crystal & space group & system & theory & remark & result \\
\hline
ordered CdS₀.₅Se₀.₅ & P4/mmm, No. 123 & - & DFT (LDA) & - & mean atomic volume 20.5 Å^3/atom \\
tantalum vanadium boride (Ta₃V₃B₄) & P2/m, No. 10 & neutral vanadium monovacancy (v_V) (6-fold site), 30-atom cell, μ_i = μ_i(pure element) & DFT-r2SCAN & - & ΔE_f 5.16 eV \\
Si₂N₂O & Cmc2₁, No. 36 & neutral O monovacancy (V_O), 40 atoms/cell & DFT-PBE & - & calculated max. energy gap near E_F 4.429 eV; calculated HOMO-LUMO gap 4.429 eV \\
ordered Zr₀.₅Ti₀.₅Si & Pmc2₁, No. 26 & - & PW91 & - & electronic DOS in a window of about ±0.2 eV centered on the Fermi energy 0.293 states/eV per atom \\
half-Heusler ScAuSn & - & (110) surface, 4.5-Å-thick slab & DFT-PBEsol & - & VBM depth below vacuum 4.15 eV \\
AlBAsSb & R3m, No. 160 & (112̄0) surface, 3.9-Å-thick slab & DFT-HSE06 & - & VBM depth below vacuum 5.71 eV \\
ordered InSe₀.₇₅S₀.₂₅ & P3m1, No. 156 & Si substituting for In (Si_In) (site 3 of 4), 1 out of 16 & PBE+D3(BJ) & doubtful & substitution energy 1.30 eV \\
vanadium molybdenum nitride (VMoN₂) & P6̄m2, No. 187 & (112̄0) surface, 7.1-Å-thick slab & DFT-PBEsol & - & E_vac − E_F 4.30 eV \\
hafnium tantalum carbide (HfTaC₂) & R3̄m, No. 166 & (112̄0) surface, 9.5-Å-thick slab & DFT-PBE & doubtful: it includes the strain energy of another functional's geometry & γ_surf 3.66 J/m² \\
WMoS3Se & Pm & sheet, 1 layer & PBE+D3(BJ) & doubtful & electron effective mass m* 0.48 mₑ \\
β-Sn₃N₄ & P6₃/m, No. 176 & - & DFT-PBEsol & - & mean atomic volume 16.6 Å^3/atom \\
Ga2PSb & P3m1 & - & MACE-MPA-0 (machine-learned potential) & - & mean atomic volume 25.5 Å^3/atom \\